DFT results

According to DFT (PBEsol), HfCuSn (space group P63mc) (-1% uniaxial strain along [1-100]) has a mean atomic volume of 18 Å³/atom.